Calculated properties

AgCuAs2Se4 (space group Fmm2) / r2SCAN+rVV10 / electrons per atom (filled shells, Ag 4d) 9.8 / band centre from the Fermi level (filled shells, Ag 4d) -3.84 eV / electrons per atom (filled shells, Cu 3d) 9.7 / band centre from the Fermi level (filled shells, Cu 3d) -2.28 eV / electrons per atom (filled shells, As 4s) 1.9 / band centre from the Fermi level (filled shells, As 4s) -11.02 eV
francium silver gold chloride Fr$_{2}$AgAuCl$_{6}$ (space group I4/mmm, No. 139) / r2SCAN+rVV10 / calculated band gap 0.58 eV